PBEsol+DMFT run on Fe3CoNi2 (space group Pmmm) finished: long-time d-shell moment in the paramagnet (maximum over sites) = 2.058 Bohr magnetons, instantaneous d-shell moment (maximum over sites) = 2.489 Bohr magnetons
PBEsol+DMFT run on LaPdSi (space group I4₁md, tetragonal) finished: long-time d-shell moment in the paramagnet (maximum over sites) = 0.025 Bohr magnetons, instantaneous d-shell moment (maximum over sites) = 0.755 Bohr magnetons, mass enhancement m*/m = 1.007
PBEsol+DMFT run on NaMnSe2 (space group I-4m2) finished: long-time d-shell moment in the paramagnet (maximum over sites) = 3.920 Bohr magnetons, instantaneous d-shell moment (maximum over sites) = 4.058 Bohr magnetons
PBEsol+DMFT run on CsCl-type cobalt monosilicide, [001], [110] shear strain component = +6.75% finished: long-time d-shell moment in the paramagnet (maximum over sites) = 0.257 Bohr magnetons, instantaneous d-shell moment (maximum over sites) = 1.313 Bohr magnetons, mass enhancement m*/m = 1.449
PBEsol+DMFT run on Pb₂TiNbO₆ (space group P4/mmm, tetragonal), biaxially strained by +2% in the (001) plane finished: long-time d-shell moment in the paramagnet (maximum over sites) = 0.166 Bohr magnetons, instantaneous d-shell moment (maximum over sites) = 1.449 Bohr magnetons, mass enhancement m*/m = 1.259
PBEsol+DMFT run on Ta4ZrVN6 (space group P-6), on the lattice of Ta4NbVN6 finished: long-time d-shell moment in the paramagnet (maximum over sites) = 0.000 Bohr magnetons, instantaneous d-shell moment (maximum over sites) = 1.673 Bohr magnetons, mass enhancement m*/m = 1.053
PBEsol+DMFT run on MoIrNiZn (space group I4̄m2, tetragonal) finished: long-time d-shell moment in the paramagnet (maximum over sites) = 0.248 Bohr magnetons, instantaneous d-shell moment (maximum over sites) = 1.761 Bohr magnetons, mass enhancement m*/m = 1.317
PBEsol+DMFT run on Ag₂CdTiS₂Te₂ (space group Fmm2, orthorhombic) finished: long-time d-shell moment in the paramagnet (maximum over sites) = 0.000 Bohr magnetons, instantaneous d-shell moment (maximum over sites) = 1.504 Bohr magnetons
PBEsol+DMFT run on Ba3PdO4 (space group I4/mmm) finished: long-time d-shell moment in the paramagnet (maximum over sites) = 0.000 Bohr magnetons, instantaneous d-shell moment (maximum over sites) = 0.854 Bohr magnetons
PBEsol+DMFT run on Rh₂PdZn₃ (space group P4/mmm, tetragonal) finished: long-time d-shell moment in the paramagnet (maximum over sites) = 0.068 Bohr magnetons, instantaneous d-shell moment (maximum over sites) = 1.042 Bohr magnetons, mass enhancement m*/m = 1.129
PBEsol+DMFT run on NbSi5C6 (space group P3m1) finished: long-time d-shell moment in the paramagnet (maximum over sites) = 0.162 Bohr magnetons, instantaneous d-shell moment (maximum over sites) = 1.634 Bohr magnetons, mass enhancement m*/m = 1.080
PBEsol+DMFT run on Hf₂Nb₂CN (space group Cmmm, orthorhombic) finished: long-time d-shell moment in the paramagnet (maximum over sites) = 0.070 Bohr magnetons, instantaneous d-shell moment (maximum over sites) = 1.698 Bohr magnetons, mass enhancement m*/m = 1.067
PBEsol+DMFT run on W4Rh (space group I4/mmm) finished: long-time d-shell moment in the paramagnet (maximum over sites) = 0.189 Bohr magnetons, instantaneous d-shell moment (maximum over sites) = 1.287 Bohr magnetons, mass enhancement m*/m = 1.073
PBEsol+DMFT run on MgRuNiAl (space group F4̄3m, cubic) finished: long-time d-shell moment in the paramagnet (maximum over sites) = 0.079 Bohr magnetons, instantaneous d-shell moment (maximum over sites) = 1.328 Bohr magnetons, mass enhancement m*/m = 1.230
PBEsol+DMFT run on NbIr₇ (space group Fm3̄m, cubic) finished: long-time d-shell moment in the paramagnet (maximum over sites) = 0.065 Bohr magnetons, instantaneous d-shell moment (maximum over sites) = 1.702 Bohr magnetons, mass enhancement m*/m = 1.012
PBEsol+DMFT run on Mn4CP (space group I422) finished: long-time d-shell moment in the paramagnet (maximum over sites) = 1.874 Bohr magnetons, instantaneous d-shell moment (maximum over sites) = 2.658 Bohr magnetons, mass enhancement m*/m = 4.198